Simulation summary

crystal & symmetry & theory & remark & result \\
\hline
Ba$_{4}$GeSeTe$_{4}$ & No. 160 & PW91 & - & harmonic mean of the directional hole effective masses 0.556 m_0 \\
iron mononitride & No. 225 & r2SCAN meta-GGA & not the ground state; doubtful & net spin moment 1.67 μB/atom \\